First-principles data

Compound	Space group	Case	Method	Surface energy [J/m2]
CaZnGe(11-20) slab	P6<sub>3</sub>/mmc	8.5 Å film	DFT (PBEsol)	1.14